Computed values

[r2SCAN molecular dynamics] Si(100)-(2×1), with one H on each dimer atom, then modified (H replaced by Cl: 5.1 per nm²), recoil ejection of SiCl from the surface, kick along the outward normal to the group SiCl as a whole, which has 3 Si-Si bonds to the surface and whose Si lies 1.93 Å below the highest atom, 1.18 nm² cell at 0 K, one trajectory after a recoil of 9.554 eV: gain in potential energy (at 9.71 fs) = 0.95 eV, gain in potential energy (at 20.17 fs) = 2.78 eV, gain in potential energy (at 33.78 fs) = 4.80 eV, gain in potential energy (at 49.14 fs) = 5.99 eV, gain in potential energy (at 68.94 fs) = 6.62 eV, gain in potential energy (at 93.14 fs) = 6.59 eV
[r2SCAN molecular dynamics] bare Pt(111), one impact of a neutral 14.3 eV Xe atom, incident at 45° from the normal, on a line that passes 1.53 Å from Pt at the top and 1.54 Å from Pt at the top, slab at 0 K, depths below the host's highest atom, negative above it (remark: one trajectory, not a mean): gain in potential energy (at 1.3 fs) = -0.06 eV, gain in potential energy (at 16.5 fs) = -0.10 eV, gain in potential energy (at 30.6 fs) = -0.11 eV, gain in potential energy (at 44.8 fs) = -0.01 eV, gain in potential energy (at 59 fs) = 0.38 eV, gain in potential energy (at 73.6 fs) = 2.05 eV
[r2SCAN molecular dynamics] bare W(100), one impact of a neutral 8 eV He atom, incident along the normal, on a line that passes 0.90 Å from W at the top and 1.31 Å from W 1.5 Å below the top, slab at 0 K, depths below the host's highest atom, negative above it (remark: one trajectory, not a mean): gain in potential energy (at 0.7 fs) = 0.04 eV, gain in potential energy (at 4 fs) = 0.14 eV, gain in potential energy (at 7.3 fs) = 0.38 eV, gain in potential energy (at 10.8 fs) = 1.34 eV, gain in potential energy (at 14.7 fs) = 5.79 eV, gain in potential energy (at 15.5 fs) = 5.42 eV